DFT results

r²SCAN + Boltzmann transport with a constant mean free path predicts that YNiC2 (Amm2) (r2SCAN structure, axes a < b < c) (remark: this method missed its lab check; the lattice has imaginary phonons at 295 K in one or more functionals; a component's sign depends on the scattering that is assumed; so anisotropic that a polycrystal's value can lie far from the mean) has a 295 K ordinary Hall coeff. (low field, B along a, − for electrons, + for holes) of 18.1 ×10⁻¹⁰ m³/C, an ordinary Hall coefficient R_0 at 295 K in a weak field parallel to b (negative for electron-like carriers) of -2.28 ×10⁻¹⁰ m³/C, a low-field ordinary Hall coefficient R_H at 295 K for B ∥ c of -0.993 ×10⁻¹⁰ m³/C and an ordinary R_H at 295 K (low-field limit, directional average, negative if electron-like) of 4.96 ×10⁻¹⁰ m³/C.
r²SCAN with spin–orbit coupling + Boltzmann transport with a constant relaxation time gives hexagonal SrHg2 (#191) (r2SCAN-relaxed structure) (remark: the same calculation in r2SCAN missed its lab check on Hall coefficients for a constant mean free path; the lattice has imaginary phonons at 295 K in one or more functionals; a component's sign depends on the scattering that is assumed) a 295 K ordinary Hall coeff. (low field, B along a, − for electrons, + for holes) of 1.64 ×10⁻¹⁰ m³/C, a low-field ordinary Hall coefficient R_H at 295 K for B ∥ c of 15.8 ×10⁻¹⁰ m³/C and an ordinary R_H at 295 K (low-field limit, directional average, negative if electron-like) of 6.38 ×10⁻¹⁰ m³/C.
r²SCAN with spin–orbit coupling + Boltzmann transport with a constant relaxation time predicts that LiGa (Fd-3m) (r2SCAN structure) (remark: the same calculation in r2SCAN missed its lab check on Hall coefficients for a constant mean free path; may not be converged) has a weak-field ordinary Hall coefficient at 295 K of 101 ×10⁻¹⁰ m³/C.
PBEsol + Boltzmann transport with a constant mean free path predicts that tetragonal Hf3Ge2 (#127) (r2SCAN-relaxed structure) (remark: the same calculation in r2SCAN missed its lab check; a component's sign depends on the scattering that is assumed) has a 295 K ordinary Hall coeff. (low field, B along a, − for electrons, + for holes) of 1.98 ×10⁻¹⁰ m³/C, a low-field ordinary Hall coefficient R_H at 295 K for B ∥ c of 2.26 ×10⁻¹⁰ m³/C and an ordinary R_H at 295 K (low-field limit, directional average, negative if electron-like) of 2.08 ×10⁻¹⁰ m³/C.
PBEsol + Boltzmann transport with a constant relaxation time gives NiAs-type IrSn (r2SCAN-relaxed structure) (remark: the same calculation in r2SCAN missed its lab check on Hall coefficients for a constant mean free path; a component's sign depends on the scattering that is assumed) a 295 K ordinary Hall coeff. (low field, B along a, − for electrons, + for holes) of -0.644 ×10⁻¹⁰ m³/C, a low-field ordinary Hall coefficient R_H at 295 K for B ∥ c of -0.815 ×10⁻¹⁰ m³/C and an ordinary R_H at 295 K (low-field limit, directional average, negative if electron-like) of -0.701 ×10⁻¹⁰ m³/C.
LAK + Boltzmann transport with a constant relaxation time gives hexagonal ZrNiGa (#189) (r2SCAN-relaxed structure) (remark: the same calculation in r2SCAN missed its lab check on Hall coefficients for a constant mean free path; so anisotropic that a polycrystal's value can lie far from the mean; numerically unsure, as it hardly conducts in one direction) a 295 K ordinary Hall coeff. (low field, B along a, − for electrons, + for holes) of -0.713 ×10⁻¹⁰ m³/C, a low-field ordinary Hall coefficient R_H at 295 K for B ∥ c of 19.0 ×10⁻¹⁰ m³/C and an ordinary R_H at 295 K (low-field limit, directional average, negative if electron-like) of 5.87 ×10⁻¹⁰ m³/C.
LAK + Boltzmann transport with a constant mean free path predicts that hcp Na (r2SCAN-relaxed structure) (remark: the same calculation in r2SCAN missed its lab check) has a 295 K ordinary Hall coeff. (low field, B along a, − for electrons, + for holes) of -2.35 ×10⁻¹⁰ m³/C, a low-field ordinary Hall coefficient R_H at 295 K for B ∥ c of -2.35 ×10⁻¹⁰ m³/C and an ordinary R_H at 295 K (low-field limit, directional average, negative if electron-like) of -2.35 ×10⁻¹⁰ m³/C.
PBEsol + Boltzmann transport with a constant relaxation time gives TaRhTe4 (Pmn21) (r2SCAN structure, axes a < b < c) (remark: the same calculation in r2SCAN missed its lab check on Hall coefficients for a constant mean free path; without dispersion, so weakly bound layers or chains may lie too far apart; so anisotropic that a polycrystal's value can lie far from the mean) a 295 K ordinary Hall coeff. (low field, B along a, − for electrons, + for holes) of 152 ×10⁻¹⁰ m³/C, an ordinary Hall coefficient R_0 at 295 K in a weak field parallel to b (negative for electron-like carriers) of 121 ×10⁻¹⁰ m³/C, a low-field ordinary Hall coefficient R_H at 295 K for B ∥ c of -44.0 ×10⁻¹⁰ m³/C and an ordinary R_H at 295 K (low-field limit, directional average, negative if electron-like) of 76.2 ×10⁻¹⁰ m³/C.
r²SCAN + Boltzmann transport with a constant relaxation time gives monoclinic TaNi3 (r2SCAN-optimized geometry with lattice parameters a < b < c) (remark: this method missed its lab check on Hall coefficients for a constant mean free path; the mean Hall coefficient's sign depends on the scattering that is assumed; so anisotropic that a polycrystal's value can lie far from the mean) an ordinary R_H at 295 K (low-field limit, directional average, negative if electron-like) of 4.09 ×10⁻¹⁰ m³/C.
PBEsol + Boltzmann transport with a constant relaxation time gives Au2Be (I4/mmm) (r2SCAN structure) (remark: the same calculation in r2SCAN missed its lab check on Hall coefficients for a constant mean free path; the mean Hall coefficient's sign depends on the scattering that is assumed) a 295 K ordinary Hall coeff. (low field, B along a, − for electrons, + for holes) of -0.454 ×10⁻¹⁰ m³/C, a low-field ordinary Hall coefficient R_H at 295 K for B ∥ c of -0.027 ×10⁻¹⁰ m³/C and an ordinary R_H at 295 K (low-field limit, directional average, negative if electron-like) of -0.311 ×10⁻¹⁰ m³/C.
r²SCAN with spin–orbit coupling + Boltzmann transport with a constant mean free path predicts that hexagonal HfRuSi (#189) (r2SCAN-relaxed structure) (remark: the same calculation in r2SCAN missed its lab check; so anisotropic that a polycrystal's value can lie far from the mean) has a 295 K ordinary Hall coeff. (low field, B along a, − for electrons, + for holes) of -3.25 ×10⁻¹⁰ m³/C, a low-field ordinary Hall coefficient R_H at 295 K for B ∥ c of -7.60 ×10⁻¹⁰ m³/C and an ordinary R_H at 295 K (low-field limit, directional average, negative if electron-like) of -4.70 ×10⁻¹⁰ m³/C.
r²SCAN + Boltzmann transport with a constant relaxation time gives ZrNiSi (Pnma) (r2SCAN structure, axes b < a < c) (remark: this method missed its lab check on Hall coefficients for a constant mean free path) a 295 K ordinary Hall coeff. (low field, B along a, − for electrons, + for holes) of -99.3 ×10⁻¹⁰ m³/C, an ordinary Hall coefficient R_0 at 295 K in a weak field parallel to b (negative for electron-like carriers) of 20.4 ×10⁻¹⁰ m³/C, a low-field ordinary Hall coefficient R_H at 295 K for B ∥ c of 65.9 ×10⁻¹⁰ m³/C and an ordinary R_H at 295 K (low-field limit, directional average, negative if electron-like) of -4.34 ×10⁻¹⁰ m³/C.
r²SCAN + Boltzmann transport with a constant mean free path gives cubic Ni2Zn3Ge (#227) (r2SCAN-relaxed structure) (remark: this method missed its lab check) a weak-field ordinary Hall coefficient at 295 K of 2.29 ×10⁻¹⁰ m³/C.
LAK + Boltzmann transport with a constant relaxation time predicts that orthorhombic IrGa2 (#63) (DFT-r2SCAN optimised structure, a_0 < c_0 < b_0) (remark: the same calculation in r2SCAN missed its lab check on Hall coefficients for a constant mean free path; the mean Hall coefficient's sign depends on the scattering that is assumed; so anisotropic that a polycrystal's value can lie far from the mean) has a 295 K ordinary Hall coeff. (low field, B along a, − for electrons, + for holes) of -6.77 ×10⁻¹⁰ m³/C, an ordinary Hall coefficient R_0 at 295 K in a weak field parallel to b (negative for electron-like carriers) of 3.11 ×10⁻¹⁰ m³/C, a low-field ordinary Hall coefficient R_H at 295 K for B ∥ c of 2.93 ×10⁻¹⁰ m³/C and an ordinary R_H at 295 K (low-field limit, directional average, negative if electron-like) of -0.245 ×10⁻¹⁰ m³/C.
r²SCAN + Boltzmann transport with electron-phonon scattering gives cubic HfRh3B (#221) (remark: this method missed its lab check on Hall coefficients for a constant mean free path; its Fermi surface is small, so slight doping could change this greatly; it has a gap, or nearly one, in some functional, so may be no metal; may not be converged) a weak-field ordinary Hall coefficient at 295 K of 18.4 ×10⁻¹⁰ m³/C and a phonon-limited Hall mobility μ_H at 295 K of 24 cm²/Vs.
r²SCAN with spin–orbit coupling + Boltzmann transport with a constant relaxation time gives orthorhombic Ru3Al2B2 (#65) (relaxed using the r2SCAN functional, c the shortest axis and b the longest) (remark: the same calculation in r2SCAN missed its lab check on Hall coefficients for a constant mean free path) a 295 K ordinary Hall coeff. (low field, B along a, − for electrons, + for holes) of 1.16 ×10⁻¹⁰ m³/C, an ordinary Hall coefficient R_0 at 295 K in a weak field parallel to b (negative for electron-like carriers) of 1.95 ×10⁻¹⁰ m³/C, a low-field ordinary Hall coefficient R_H at 295 K for B ∥ c of 3.89 ×10⁻¹⁰ m³/C and an ordinary R_H at 295 K (low-field limit, directional average, negative if electron-like) of 2.33 ×10⁻¹⁰ m³/C.